Computed values

r2SCAN meta-GGA gives Br substituting for O (site 5 of 5) in BaTiO3 (space group C222_1) (1 of 18 replaced) an energy of substitution of 4.42 eV.

DFT (PBEsol) gives Ti substituting for Hg in tiemannite (HgSe) (1 of 16 replaced) an energy of substitution of -0.94 eV.

PET-OMat-S (machine-learned potential) gives Pb substituting for Al (3-fold site) in Hf2Al2Si2C5 (space group R3m) (1 of 8 replaced) an energy of substitution of 5.73 eV.

DFT (PBEsol) gives Zr substituting for Hf (site 1 of 2) in Hf2TiNbSi8 (space group Pm) (1 in 4) an energy of substitution of -0.29 eV.

DFT-LDA gives Sr substituting for Y in CaYIr4 (space group F-43m) (1 of 4 replaced) an energy of substitution of 1.62 eV.

HSE06 hybrid DFT predicts that Rh substituting for As in Cu3AsS4 (space group I-42m) (1 in 4) (remark: doubtful: it includes the strain energy of another functional's geometry) has an energy of substitution of 0.35 eV.

r2SCAN meta-GGA predicts that Pb substituting for Bi in Pd2AuBi (space group Fm-3m) (1 of 8 replaced) (remark: doubtful) has an energy of substitution of -0.32 eV.

PET-OMAD-S (machine-learned potential) gives As substituting for S (next to 3 Cd and 1 Mg) in MgCdSSe (space group Pm) (1 of 8 replaced) an energy of substitution of 2.26 eV.

DFT (PBEsol) predicts that Se substituting for S (next to 2 Hg and 2 Zn) in MgHg3Zn2S6 (space group Cm) (1 of 18 replaced) has an energy of substitution of 0.17 eV.

optB88-vdW predicts that Br substituting for Se (6-fold site) in Bi3Se4 (space group R-3m) (1 of 16 replaced) (remark: doubtful: it includes the strain energy of another functional's geometry) has an energy of substitution of -0.02 eV.

rVV10 predicts that Sb substituting for Se (site 1 of 5) in Ge8SSe7 (space group Cm) (1 of 14 replaced) has an energy of substitution of 1.60 eV.

SOGGA predicts that Mg substituting for Mo in Cr3Si-type Mo3Sn (1 of 24 replaced) has an energy of substitution of 0.95 eV.

HSE06 hybrid DFT predicts that vanadium substituting for Hf in Hf3ZrC2 (space group R-3m) (1 of 12 replaced) (remark: doubtful: it includes the strain energy of another functional's geometry) has an energy of substitution of 0.97 eV.

DFT (PBEsol) predicts that Si substituting for O (site 1 of 3) in γ-Ti3O5 (1 of 20 replaced) has an energy of substitution of 8.02 eV.

optB86b-vdW predicts that Cd substituting for Zn in K2NaZnF6 (space group I4/m) (1 of 4 replaced) (remark: doubtful: it includes the strain energy of another functional's geometry) has an energy of substitution of 1.11 eV.

r2SCAN+D3(BJ)-ATM gives Cd substituting for Hg in Ag2HgSnSSe3 (space group Cm) (1 in 4) an energy of substitution of -1.00 eV.

r2SCAN meta-GGA predicts that Te substituting for P (site 1 of 3) in Ca2Ir3RhP4 (space group C222) (1 in 12) has an energy of substitution of 2.71 eV.

MACE-MPA-0 (machine-learned potential) gives P substituting for B in Nb3Ru5B2 (space group P4/mbm) (1 of 8 replaced) an energy of substitution of 0.28 eV.

SevenNet-0 (machine-learned potential) gives Pt substituting for Al in D03 Cu3Al (1 of 8 replaced) an energy of substitution of 0.46 eV.

HSE06 hybrid DFT predicts that Ga substituting for Ti in AlB2-type TiB2 (space group P6/mmm) (1 of 8 replaced) (remark: doubtful: it includes the strain energy of another functional's geometry) has an energy of substitution of 5.89 eV.

r2SCAN+D4 predicts that Ga substituting for Hg in Mg3Cd2HgS6 (space group P3m1) (1 of 4 replaced) has an energy of substitution of -0.32 eV.

DFT (PBEsol) predicts that Ca substituting for Ba (12-fold site) in BaHf2O5 (space group C2/m) (1 of 6 replaced) has an energy of substitution of 0.46 eV.

PET-OMat-S+D3(BJ) (machine-learned potential) predicts that Si substituting for P (next to 3 Al and 1 In) in InAl5P6 (space group C222) (1 of 12 replaced) has an energy of substitution of 2.24 eV.

DFT (PBEsol) predicts that Ni substituting for Cu (site 2 of 4) in SrCa3Cu4 (space group P3m1) (1 in 16) has an energy of substitution of -0.04 eV.